First-principles data

Cr5Fe3 (#65) by mTASK (remark: doubtful) => density of states within about 0.2 eV of the Fermi level 0.718 states/eV per atom, spin polarisation near the Fermi level -22.10 %, largest spin moment on one atom 3.262 μB
cubic perovskite BaNbO3 (Pm-3m), at 2 GPa by DFT (PBEsol) => density of states within about 0.2 eV of the Fermi level 0.241 states/eV per atom, shear modulus (Hill average) 103.3 GPa, Young's modulus (Hill average) 263.6 GPa, elastic constant C11 377.8 GPa, elastic constant C12 105.0 GPa, elastic constant C44 85.65 GPa
CaLaPt2Si4 (#38) by HSE12 => density of states within about 0.2 eV of the Fermi level 0.284 states/eV per atom
Al3Cu2Ir (#164) by r2SCAN meta-GGA => density of states within about 0.2 eV of the Fermi level 0.253 states/eV per atom